Calculated properties

compound	space group	case	method	remark	result
K2PtS2	Immm, no. 71	biaxial ε∥ = +3%, (010) plane	PET-OMat-S (machine-learned potential)	-	strain energy per atom 12.18 meV atom⁻¹; mean in-plane stress σ∥ (positive = tensile) 2.505 GPa
PdAg	C2/m	-	r²SCAN+D3(BJ)	-	average volume per atom 15.7 A^3/atom
Co5Al2	R-3m, no. 166	-	DFT (PBEsol)	-	elastic constant C13 105.2 GPa; elastic constant C33 383.1 GPa; elastic constant C44 62.50 GPa; maximum local spin moment 1.673 μB; Poisson's ratio (Voigt–Reuss–Hill average) 0.350; longitudinal sound velocity vl (polycrystalline) 6.209 km/s
chalcopyrite zinc silicon nitride	-	biaxial ε∥ = -1%, (110) plane	HISS	-	average volume per atom 9.9 A^3/atom
TaCoGe	P4/nmm, no. 129	+1.5% axial strain in the [001] direction	DFT (PBEsol)	-	lowest optical phonon frequency at Γ (imaginary shown as negative) 92.62 cm⁻¹
Cs2SrF4	I4/mmm, no. 139	+1% biaxial strain parallel to (001), zero out-of-plane strain	HISS+SOC	-	calculated band-gap energy 8.54 eV
LaTi2Zn	P4/mmm	on the lattice of LaSc2Zn	r2SCAN meta-GGA	-	ρλ figure of merit for c-axis transport 15.51 10⁻¹⁶ Ω m²
Sn2GePb5	Cmm2, no. 35	-	DFT (PBEsol)	without LO-TO splitting	highest Γ-point phonon frequency 185 cm⁻¹
Cs2CaS2	Ibam	-	PET-OMAD-S (machine-learned potential)	-	B0 20 GPa
TaPdAl	I4mm, no. 107	-	rev-vdW-DF2	-	ΔHf -0.51 eV/atom
BaHfN2	I-42d	-	SOGGA	-	orientationally averaged effective hole mass (harmonic average) 0.805 m_0
Y6Co4NiPd	I4/mmm, no. 139	-	HISS	-	average volume per atom 21.0 A^3/atom